According to PET-OMat-S (machine-learned potential), Ta2Sn in P63/mmc has a volume of 19 Å³ per atom.
According to AM05, SrPdGa$_{3}$ in No. 107 has a volume of 20 Å³ per atom.